formula  system  theory  remark  result
monoclinic zirconia  Inᵢ migration, path: the lowest for long-range travel within one plane, charge +3  DFT (PBEsol)  a rival form or path lies close; not checked against measurements  minimum eigenvalue of ΔP_ij = P_ij(saddle) − ⟨P_ij(ground state)⟩, averaged over orientations, P being the elastic dipole tensor (positive for expansion) 6.1 eV; intermediate principal value of the saddle-point elastic dipole tensor relative to the orientation-averaged ground state (positive = expansive) 10.8 eV; largest principal value of the saddle-point elastic dipole tensor relative to the orientationally averaged ground-state dipole tensor (positive for lattice expansion) 16.3 eV
dissociation of adsorbed SiH₄ into adsorbed SiH₃ and H on F-precovered Mo(110) (7.1 F atoms per nm²)  A = 1.12 nm²  harmonic transition-state theory on RPBE//rev-vdW-DF2  the layer rearranges into a higher form than its reference, and a lower one may exist; an adsorbed state may be short-lived  log10 of the reverse reaction rate per site in s⁻¹ at unit coverages and 300 °C 10.2
polar Pca2₁ phase of HfO₂ with 3.12 cat.% Be and compensating vacancies on 1.56% of O sites  (001) film, ε_xx = ε_yy = 0%, single SQS cell (Hf₃₁BeO₆₃)  r2SCAN+rVV10  not checked against measurements  cell parameter a 5.232 angstrom; unit-cell dimension along the b axis 5.032 angstrom; lattice parameter c 5.033 angstrom
gas-phase reaction MoOF4 + SiH(NH2)3 → MoH(O)F3 + SiF(NH2)3  second reactant: a molecular model of a hydride on nitride; surface modeled: silicon nitride  PBE0-D3(BJ)//ωB97X-D3(BJ)  not checked against measurements  ΔH of reaction at 298 K -51.6 kJ mol⁻¹
aqueous [Ru(HO2)2(H2O)4]²⁺  octahedral, singlet, ligand bound by 2 O, protonated at O ×2; ligand, in any protonation state: peroxide  B3LYP-D4/C-PCM with no outer waters  -  distance between ruthenium and the coordinating oxygen of the ligand 1.829 angstrom; length of the Ru–O(aqua) bond 2.097 angstrom
amorphous InGaZnO₄ generated with a cooling rate of 3 K/ps  O atom (bonded to 1 In, 1 Ga and 1 Zn; 3.60 Å from the defect) at interstitial H (charge -1; as H on metal; nearest metals In at 1.9 Å, In at 2.0 Å, Ga at 2.7 Å, Ga at 2.8 Å and Zn at 3.0 Å)  DFT (r2SCAN)  such values missed their lab check; a learned potential made the glass; usually not the lowest form at this charge  ¹⁷O quadrupolar coupling constant C_Q 5.72 MHz; EFG asymmetry parameter η 0.30
an isolated pair of neutral Mn and W atoms  lowest electronic state found, spin-unrestricted  scalar-relativistic r2SCAN  -  ⟨S^2⟩ at 0.7 Å separation 3.75; ⟨S^2⟩ at 0.8 Å separation 0.81; ⟨S^2⟩ at 0.9 Å separation 0.81; ⟨S^2⟩ at 1 Å separation 0.82; ⟨S^2⟩ at 1.1 Å separation 0.84; ⟨S^2⟩ at 1.2 Å separation 0.84
indium phosphide (InP)  In self-interstitial, charge +2, spin 1/2, about Td symmetry, nucleus: P with 4 In at 2.55 Å, 10.55 Å from the atom with the most spin, mean of 12 alike  r2SCAN on HSE06 geometries  -  spin density integrated over the atom's Voronoi cell 0.004 electrons
bare Cu(111)  reaction C8H17S* → C8H16 + SH* at a full inhibitor layer of 1-octanethiol (bound by OctSH → C8H17S* + ½ H2; 6.1 per nm²), 1.48 nm² cell  optB88-vdW//r2SCAN+rVV10  r2SCAN+rVV10 missed its lab check on layers' densities and losses  energy of reaction to the separated products 2.33 eV
O vacancy with an extra NH near the interface between amorphous InGaZnO₄ and its amorphous SiO₂ overlayer (structural model 2)  0.5 Å into the a-InGaZnO₄ from interface 1  HISS  one site in one model; the same calculation in HSE06 missed its lab check  ε(+1/0) − E_VBM, a-InGaZnO₄ 1.81 eV
gaseous TiF2Cl2  name: dichlorodifluorotitanium  ωB97M-V//ωB97X-D3(BJ)  -  Ti 3d weight in the excess-electron MO of the relaxed anion 72 %; Cl 3p weight in the excess-electron MO of the relaxed anion 14 %; F 2p weight in the excess-electron MO of the relaxed anion 4 %; added-electron orbital character not attributable to occupied free-atom shells (geometry-optimized anion) 10 %; rms radius of the added electron's orbital at the anion equilibrium geometry 1.3 angstrom
Pt substitutional at the Se site of freestanding single-layer 1T-PtSe₂  -  hybrid DFT (HSE06)  -  preferred charge state when the Fermi level lies at the middle of the band gap 0.00 e; sole stable charge state 0.00 e
gallium nitride (GaN)  substitutional B on the Ga site complexed with a N self-interstitial, charge +2, spin 1/2, about Cs symmetry, nucleus: N with 2 N at 1.39 Å and 1 B at 1.45 Å, part of the defect and with the most spin  DD-PBE0 on HSE06 geometries  -  a_iso(¹⁴N) 33.1 MHz; dipolar hyperfine coupling T of ¹⁴N (A∥ = A_iso + 2T) 32.5 MHz; ¹⁴N nuclear quadrupole coupling constant 4.09 MHz; spin density integrated over the atom's Voronoi cell 0.517 electrons
amorphous 3:1:2 indium-gallium-zinc oxide  O atom (bonded to 3 In and 1 Zn; 3.92 Å from the defect) at an O vacancy holding two H (charge 0; as two H on metals; the missing O was bonded to 2 In, 1 Ga and 1 Zn; nearest metals In at 2.1 Å, In at 2.1 Å, Ga at 2.3 Å, Zn at 2.8 Å and Ga at 3.3 Å)  DFT (r2SCAN)  such values missed their lab check; a learned potential made the glass; includes a lasting rearrangement of the glass  ¹⁷O quadrupolar coupling constant C_Q 1.57 MHz; EFG asymmetry parameter η 0.86
amorphous 1:2:1 indium-gallium-zinc oxide  Ga atom (bonded to 5 O; to 4 O without the defect; 3.91 Å from the defect) at interstitial H (charge -1; as a hydroxyl; nearest metals In at 2.5 Å, In at 2.6 Å, In at 2.6 Å, Ga at 2.9 Å and In at 3.0 Å)  HSE06 on r2SCAN geometries  such values missed their lab check; a learned potential made the glass; it may ionize in a larger cell; metals trap two of the electrons, and in HSE06 such forms are almost never as stable as charge +1; includes a lasting rearrangement of the glass  nuclear quadrupole coupling constant C_Q of ⁷¹Ga 13.8 MHz
intermediate along the IrCl(CO)₃ + Si₂H₆ → Ir(SiH₃)(CO)₃ + SiH₃Cl silylation pathway in the gas phase  singlet, whose only reacting bonds are the old Ir-Cl and the new Ir-Si, off the path  ωB97X-D3(BJ)  -  entropy minus the summed entropies of the isolated reactants, all at 1 bar and 298 K -165.7 J/(mol K); bond length d_Ir–Si of the additional bond between the two reacting species 2.43 angstrom; MBO of the extra Ir–Si bond between the two reactants 0.67; overall charge on the first reactant's atoms by Hirshfeld (stockholder) partitioning 0.12 e